Simulation summary

RbGeCl₃ (#11) | G0W0@r2SCAN, before the exciton | calculated fundamental gap from G0W0 without electron–hole interaction: 6.12 eV
barium ruthenium hydride Ba₂RuH₆ (#225) | DFT-PBE | mass per unit volume: 4.85 g cm⁻³ | decomposition energy ΔEd (compound minus competing phases): -211 meV/atom | E_coh: 3.23 eV/atom
Tl₂PoSe₄ (#122) | r2SCAN+rVV10 | G: 7.1 GPa | Young's modulus of elasticity: 19.6 GPa
cesium silver copper selenide CsAg₂CuSe₃ (#131) | r2SCAN+rVV10 | mass per unit volume: 5.94 g cm⁻³ | E_coh: 3.21 eV/atom | DOS at EF: 0.503 per eV per atom